First-principles data

InGaZnO4 in a low-density amorphous state at 5.53 g/cm³, O atom (neighbours Ga at 1.96 Å (which has 5 O), Zn at 1.96 Å (4 O), In at 2.17 Å (5 O), In at 2.22 Å (5 O); 2.54 Å from the defect) at interstitial H (charge -1; as H on metal; nearest metals In at 1.9 Å, In at 2.0 Å, Zn at 2.2 Å, Ga at 3.2 Å and Zn at 3.3 Å) by LAK on r2SCAN geometries (remark: such values missed their lab check; a learned potential made the glass; usually not the lowest form at this charge; the sign means little, as η is near 1) => ¹⁷O quadrupolar coupling constant C_Q 2.16 MHz, quadrupole asymmetry parameter η 0.91